At the DD-PBE0 on HSE06 geometries level, Fe on Ga's site next to Mg on Ga's site in β-Ga2O3 [C2/m] (charge 0, spin 2, on the Ga site with 6 O at a mean 2.00 Å and the Ga site with 6 O at a mean 2.00 Å, about C1 symmetry, nucleus: Ga with 4 O at 1.82 to 1.88 Å, 3.33 Å from the atom with the most spin) shows a nuclear quadrupole coupling constant (NQCC) of gallium-69 of 18.5 MHz and a site spin magnetisation (Voronoi-cell integration) of 0.006 electrons. According to HISS, an Al vacancy near the interface of pseudomorphic Al0.5Ga0.5N on GaN(0001) (6.0 Å into the Al0.5Ga0.5N from interface 2, the N face, (000-1), of GaN against Al0.5Ga0.5N, at a site bonded to 4 N) (remark: one site in one model; a metastable level in HSE06; the defect moves or rebonds away from this site; not converged with the cell's size; the same calculation in HSE06 missed its lab check) has an E(+3/+2) − EV, with EV of GaN of 1.21 eV. At the r²SCAN+rVV10 level, the clean Au(100) surface after uptake of 8.9 Cl atoms/nm² (simulation cell with a 1.34 nm² cross-section parallel to the surface) (remark: a rebuilt layer, which a real surface needn't reach; from a provisional projection) shows an ICOHP_avg,before of retained Au–Au back bonds for surface Au that ends up bonded to 1 added Cl of -0.71 eV and a post-modification mean ICOHP of surviving Au-Au back bonds at surface Au bonded to 1 added Cl of -0.66 eV. According to DD-PBE0 on HSE06 geometries, Nb substituting for Ga in GaP (gallium monophosphide) (charge +1, spin 1/2, about D2d symmetry, nucleus: P with 4 Ga at 2.35 to 2.36 Å, 4.55 Å from the atom with the most spin, mean of 4 alike) has a site spin magnetisation (Voronoi-cell integration) of 0.003 electrons. According to r²SCAN ΔSCF on r²SCAN+rVV10 geometries, a C atom (bonded to O and 2 C) of intact adsorbed hexafluoroacetylacetone (enol) on bare GaN (10-10) substrate (1.01 nm⁻² coverage) (remark: its lab check passed, but had no case like this; at best metastable, as a reacted form is lower; less sure, as electrons probably drifted into a level that the hole pulls down) has a C 1s core ionization energy (relative to the vacuum level of the surface with no adsorbate, calibrated using one experimental peak) of 292.06 eV. At the r²SCAN-D4/SMD//B3LYP-D4 level, the cleavage of the In–O bond by HF in water for the In(OH)2(H2O)-OIn(OH)2(H2O) cluster model of In2O3 (3 added explicit waters, c(etchant) = 1 mol/L, via initial addition of the new group to the metal) (remark: this method missed its lab check; the metal has fewer neighbors than in many solids, so may react far more easily than its film; the metal may hold too few waters; ωB97M-V's barriers on metals are below measured ones; forms with a further bridge, which can be much lower, were left out) shows a free energy of activation ΔG_act (25 °C, max. rise from reactants or any prior minimum) of 33.6 kJ mol⁻¹ and a base-10 logarithm of the per-bond Eyring rate in s⁻¹ at 25 °C and an etchant concentration of 1 mol L⁻¹ of 6.9. At the HSE06 on r²SCAN geometries level, an O atom (bonded to 4 In; 3.18 Å from the defect) at interstitial H (charge -1; as a hydroxyl; nearest metals In at 2.3 Å, In at 2.7 Å, In at 2.7 Å, In at 2.8 Å and In at 3.1 Å) in In2O3 with an amorphous structure (remark: such values missed their lab check; a learned potential made the glass; it may ionize in a larger cell; metals trap two of the electrons, and in HSE06 such forms are almost never as stable as charge +1; includes a lasting rearrangement of the glass) shows a ¹⁷O quadrupole coupling C_Q (eQV_zz/h) of 4.83 MHz. At the HISS level, F_O in a-InGaZnO4 (host O site with Zn/Ga/In/In neighbours originally at 1.97/2.01/2.11/2.54 Å) (remark: a learned potential made the glass; not checked against measurements; one site in one model) shows a Fermi level, counted upwards from the conduction band minimum, at which the ion takes two electrons and parts into a neutral O vacancy and a distant ion (charge +1) of 0.22 eV. At the HSE06 ΔSCF on r²SCAN+rVV10 geometries level, an F atom (bonded to 2 Hf of the surface) of reacted F2 (split into F (on N) and F (on Hf)) on aminated monoclinic HfO2(001) slab with 3.8 NH2 and 3.8 OH per nm², both in bridge sites (0.95 nm⁻² coverage) (remark: its lab check passed, but had no case like this; the surface is metastable, as it has a lower form; other products may be lower) shows a F 1s core ionization energy (relative to the vacuum level of the surface with no adsorbate, calibrated using one experimental peak) of 689.28 eV. According to DFT (r2SCAN), an O atom (bonded to 3 Ga; 2.60 Å from the defect) at an O vacancy holding two H (charge +2; as one H on metal and a hydroxyl; the missing O was bonded to 2 Ga and 1 Zn; nearest metals Ga at 1.7 Å, Ga at 1.9 Å, Zn at 2.3 Å, Zn at 2.7 Å and Ga at 3.4 Å) in a-GaZnO (Ga:Zn = 1:1) (remark: not checked against measurements; a learned potential made the glass; without the cell's charged background, about 0.2 eV higher per unit of positive charge; with the core hole its sign may differ) has an initial-state O 1s core-level binding energy shift relative to the O average in the defect-free film of 0.36 eV and an O 1s binding energy shift without final-state effects, relative to the same atom in the absence of the defect of 0.08 eV. At the r²SCAN on r²SCAN+rVV10 geometries level, an O atom (bonded to H and C; donating an H bond to N) of intact adsorbed HCOOH on clean β-Si3N4(0001) surface (0.67 nm⁻² coverage) (remark: the surface is metastable, as it has a lower form; at best metastable, as a reacted form is lower) shows a ground-state Bader charge of O of -1.22 e, an O Bader charge (core-hole state, incl. hole charge) of -0.73 e and a change in adsorbate Bader electron population from the ground state to the core-hole state (overestimates electron transfer) of 0.31. According to r²SCAN+rVV10//rev-vdW-DF2, CH3C(O)2CHC(CH2)O on the (100) surface of rhodium (remark: the same calculation in rev-vdW-DF2 missed its lab check) has a formation energy (gas-phase references: CH4, H2O, H2) of 4.76 eV. At the HSE06 on r²SCAN geometries level, the 48 Ga atoms in amorphous indium gallium zinc oxide with an atomic ratio of In:Ga:Zn = 1:4:1 (undefected host, quenched structure no. 5) (remark: such values missed their lab check; a learned potential made the glass) shows an absolute gallium-71 quadrupolar coupling C_Q averaged over all gallium atoms of 16.4 MHz, a mean gallium-71 quadrupolar coupling magnitude C_Q for the 30 atoms with 4 oxygen nearest neighbours of 16.8 MHz and a mean gallium-71 quadrupolar coupling magnitude C_Q for the 17 atoms with 5 oxygen nearest neighbours of 16.0 MHz. According to DFT (r2SCAN), Pt on Si's site at the 90° Shockley partial in Si [Fd-3m] (Burgers vector 1/6⟨112⟩, line along ⟨110⟩, glide plane (111), core structure: glide set, with the single-period reconstruction, one defect per 15.4 Å of line) has a shortest interatomic distance from Pt in the bulk crystal (charge state 0) of 2.33 angstrom, a Löwdin atomic charge on Pt in the bulk (q = 0) of 0.39 e and a ΔV_rel (bulk, q = 0) of -2.2 Å^3. According to binary-encounter-Bethe (BEB) theory on G0W0 levels//ωB97X-D3(BJ), gaseous TiCl4(PH3) (name: tetrachloro(phosphine)titanium) (remark: not checked against measurements) has a total electron impact ionisation cross-section at 100 eV of 21.2 Å², a total electron impact ionisation cross-section at 200 eV of 16.3 Å², a total electron impact ionisation cross-section at 500 eV of 9.32 Å² and a total electron impact ionisation cross-section at 1000 eV of 5.59 Å². According to HSE06 on r²SCAN+rVV10 geometries, a freestanding (101)-oriented tetragonal Hf0.5Zr0.5O2 (P42/nmc) thin film with a thickness of 2 cation layers (indices based on a 3.6 × 3.6 × 5.2 Å unit cell, layered Hf/Zr ordering, 4 adsorbed H2O per face, 45 Å² surface cell) (remark: not checked against measurements; it may have no barrier to the lower form; only metastable) has a ΔE vs. bulk m-phase (P21/c) and free H2O at 0 K of -28.6 meV per cation. At the DFT (r2SCAN) level, the (311) surface of C [Fd-3m] (18.2 Å slab, relaxed in the 1×1 cell, cut between atomic planes 0.80 Å apart, for the C atom 2.03 Å below the outermost atom) shows a z − z_bulk (z along the outward surface normal) of 0.01 angstrom, a lateral atomic relaxation from the bulk-truncated position of 0.00 angstrom, a Bader charge of 0.00 e and a nearest-neighbour C-C distance of 1.54 angstrom. According to rev-vdW-DF2, SiH3N(CH3)2(ads) → N(CH3)2(ads) + SiH3(ads) on the Si-terminated (10-12) surface of TaSi2 at a CH3O precoverage of 7.9 nm⁻² (1.53 nm² of surface per periodic cell) (remark: this method missed its lab check on clean surfaces' barriers; the surface itself rearranges; the layer rearranges into a lower form than its reference; an adsorbed state may be short-lived; it may split as it lands; the layer has a lower arrangement that the search missed; counts from the reactant's rearranged layer; the top may be too high, as its layer is in a higher form than the reactant's; the search may have missed a lower arrangement of the layer; may include a further rebuilding of the surface; only an estimate, as no saddle converged) has an activation barrier relative to the adsorbed reactant of 1.33 eV. At the PBE0-D3(BJ)//ωB97X-D3(BJ) level, the gas-phase dissociation TeMe(OtBu) → TeMe + OtBu (remark: not checked against measurements) shows a bond dissociation energy D_0 of 2.08 eV. At the HSE06 on r²SCAN geometries level, an O atom (bonded to 3 Ga; 2.25 Å from the defect) at interstitial H (charge -1; as a hydroxyl; nearest metals Ga at 2.4 Å, Zn at 2.5 Å, Zn at 2.7 Å, Ga at 3.2 Å and Ga at 3.2 Å) in amorphous Ga-Zn oxide (Ga:Zn = 2:1) (remark: such values missed their lab check; a learned potential made the glass; metals trap two of the electrons) shows a ¹⁷O quadrupole coupling C_Q (eQV_zz/h) of 6.01 MHz. At the DFT (r2SCAN) level, an In atom (bonded to 6 O; 3.51 Å from the defect) at interstitial H (charge +1; as a hydroxyl; nearest metals Ga at 2.4 Å, Zn at 2.6 Å, Ga at 2.7 Å, Ga at 3.3 Å and In at 3.4 Å) in amorphous In-Ga-Zn oxide (In:Ga:Zn = 1:2:1) (remark: not checked against measurements; a learned potential made the glass; without the cell's charged background, about 0.2 eV higher per unit of positive charge; with the core hole its sign may differ) shows an initial-state In 1s core-level binding energy shift relative to the In average in the defect-free film of 0.28 eV and an In 1s binding energy shift without final-state effects, relative to the same atom in the absence of the defect of 0.12 eV. According to hybrid DFT (HSE06), a pair made of Al substituting for Si and B substituting for Si in 4H-carborundum [P63mc] (4H polytype, charge -1, spin 1/2, on the hexagonal site of Si and the quasi-cubic site of Si, about Cs symmetry, nucleus: C with 4 Si at 1.88 to 1.89 Å, 2.95 Å from the atom with the most spin) has a ¹³C hyperfine tensor eigenvalue with the smallest absolute value of 9.34 MHz, a middle principal component of the carbon-13 HFC tensor (ordered by magnitude) of 9.61 MHz, a principal ¹³C hyperfine coupling constant of largest magnitude of 21.5 MHz and a part of the ¹³C hyperfine constant a_iso due to core-electron spin polarization of -4.04 MHz. At the DFT (r2SCAN) level, a Ga atom (bonded to 5 O; 3.75 Å from the defect) at an O vacancy (charge 0; the missing O was bonded to 2 In and 1 Zn; nearest metals In at 1.9 Å, Zn at 2.3 Å, Zn at 2.6 Å, In at 2.7 Å and Zn at 3.2 Å) in amorphous In-Ga-Zn oxide (In:Ga:Zn = 2:1:2) (remark: not checked against measurements; a learned potential made the glass; it may ionize in a larger cell; with the core hole its sign may differ) shows an initial-state Ga 1s core-level binding energy shift relative to the Ga average in the defect-free film of 0.16 eV and a Ga 1s binding energy shift without final-state effects, relative to the same atom in the absence of the defect of 0.02 eV. At the optB88-vdW//rev-vdW-DF2 level, the reaction Ni(CH3CH(CH2)CH3)Cl* → NiCl* + CH3CH(CH2)CH3* on Al-terminated Ni2Al3(10-11) (remark: this method puts whole depositions too far uphill) shows a reaction energy at infinite separation of the adsorbed species of -0.36 eV. According to RPBE//rev-vdW-DF2, the reaction Si2H6* + Cl* → SiH3SiH2* + HCl* on Si-terminated MnP-type RhSi(011) (axes b < a < c) precovered with 8.8 Cl per nm² (1.58 nm² of surface per periodic cell) (remark: an adsorbed state may be short-lived; a lower minimum lies just before the saddle; DFT didn't follow the whole path) has an activation energy relative to the separately adsorbed reactants of 1.55 eV. At the DFT (r2SCAN) level, the Al_Si substitutional defect near the Si3N4/Al0.25Ga0.75N interface, polar-face model (1.7 Å deep in a-Si3N4 beyond interface no. 1 (metal-polar Al0.25Ga0.75N(0001)), site bound to 4 N) (remark: one site in one model; one charge is only metastable; the glass itself may hold the carrier; the same calculation in HSE06 missed its lab check) shows an E(0/-1) − EV, with EV of Al0.25Ga0.75N of 0.61 eV. According to DFT (r2SCAN), the V_Mo–O complex in MoP (molybdenum monophosphide) [P-6m2] (O adjacent to 2 Mo and 4 P) has a smallest ħω of the three localized O modes in a rigid host lattice of 37 meV, an O LVM energy (middle of 3 modes, fixed host) of 47 meV and a highest vibrational mode energy ħω of O (host atoms fixed) of 62 meV. At the ωB97M-V//ωB97X-D3(BJ) level, the gas-phase formation of Pt(CH2CHCH2)(CH3CH2O) and CH3CHCH2 from Pt(CH2CHCH2)2 and CH3CH2OH by protonolysis shows a κ_Eck at 100 °C for the highest-lying TS of 1, a κ_Eck at 200 °C for the highest-lying TS of 1, a κ_Eck at 300 °C for the highest-lying TS of 1 and a κ_Eck at 400 °C for the highest-lying TS of 1. At the level of a mean-field microkinetic model on RPBE//rev-vdW-DF2 (worse than guessing on published processes), thermal atomic layer deposition of MoSi2 from MoO2Cl2 followed by SiHCl3 and then H2 on the Mo/Si-terminated (110) surface of tetragonal MoSi2 (doses: 10 Pa for 2 s then 100 Pa for 10 s then 100 Pa for 10 s, with 5 s purges) (remark: this model missed its lab check; some by-products' volatility is assumed; self-limited growth, with solid SiO2 favoured) shows a net number of Mo atoms deposited per unit area per cycle at 300 °C of 1.8 atoms/nm² and a net number of Si atoms deposited per unit area per cycle at 300 °C of 3.6 atoms/nm². According to r²SCAN on HSE06 geometries, a pair made of Ga substituting for Al and Li substituting for Al in AlN (aluminium nitride) (charge -1, spin 1/2, about Cs symmetry, nucleus: Al with 4 N at 1.87 to 1.91 Å, 1.88 Å from the atom with the most spin, mean of 2 alike) has a ²⁷Al nuclear quadrupole coupling constant (NQCC) of 5.23 MHz and a site spin magnetisation (Voronoi-cell integration) of -0.004 electrons. According to r²SCAN on HSE06 geometries, Ge on Y's site next to N on O's site in cubic Y2O3 [Ia-3] (charge -1, spin 1/2, on the Y site with 6 O at a mean 2.28 Å, about C1 symmetry, nucleus: N with 1 Ge at 1.82 Å and 3 Y at 2.30 to 2.41 Å, part of the defect, 1.82 Å from the atom with the most spin) (remark: this charge is never the stable one) has a ¹⁴N nuclear quadrupole coupling constant of 2.17 MHz and a site spin magnetisation (Voronoi-cell integration) of 0.161 electrons. According to ωB97X-D3(BJ), gaseous Hf((CH3)3CNH)F3 has an electric dipole moment of 3.31 D.